In2GaAlN4 [No. 111], neutral point defect Al_In, supercell of 32 atoms by HSE => calculated widest gap near the Fermi level 2.020 eV, calculated gap between filled and empty levels 2.020 eV
W2RuSe4 [No. 2] by vdW-DF2 (remark: doubtful: it includes the strain energy of another functional's geometry) => energy of formation -0.28 eV per atom
AgGeAsO5 [C2/c], neutral Ag vacancy, 32-atom cell, from the pure elements by MACE-MPA-0 (machine-learned potential) => defect formation energy 0.37 eV
HfZrTiS6, point defect Cl_S (next to 2 Hf and 1 Zr) in a sheet, dopant: Cl, 8.33% by TM => calculated widest gap near the Fermi level 1.073 eV, calculated gap between filled and empty levels 0.000 eV
CsKLiAlH6 [F-43m] by AM05 => mean electron mass 0.46 electron masses
ZrV6Mn2 [C2/m] by DFT-LDA => density of states within about 0.4 eV of the Fermi level 1.086 states/eV per atom
Y3C2 [No. 164] by HSE => density of states within about 0.2 eV of the Fermi level 0.253 states/eV per atom
indium(III) phosphide, point defect Bi_In, site fraction 1/16 by GGA-PBEsol => calculated widest gap near the Fermi level 0.392 eV, calculated gap between filled and empty levels 0.392 eV [observed: undoped InP (F-43m): band gap = 1.35 eV (300 K)]
Ta4FeP [No. 124], neutral point defect P_Fe, supercell size: 24 atoms, reference: pure elements by vdW-DF2 (remark: doubtful: it includes the strain energy of another functional's geometry) => defect formation energy -1.21 eV
PtS2O8 [No. 12], point defect Sb_Pt, site fraction 1/4 by rVV10 => calculated widest gap near the Fermi level 1.154 eV, calculated gap between filled and empty levels 0.242 eV
Cr2NbMoN4 [P3m1], C substituting for N (next to 3 Cr and 3 Nb), 1 in 16 by GGA-PBEsol => substitution energy 1.30 eV
GaAl4As3Sb2 [I-4m2], (100) surface, 4.2 Å film by HISS => ionization potential 5.82 eV